Formula & Space group & System & Theory & Energy of formation [eV] \\
\hline
quartz (silica) & P3$_{1}$21 & neutral lithium in an interstitial position, 27-atom cell, Si-rich & MACE-MPA-0 (machine-learned potential) & -0.7 \\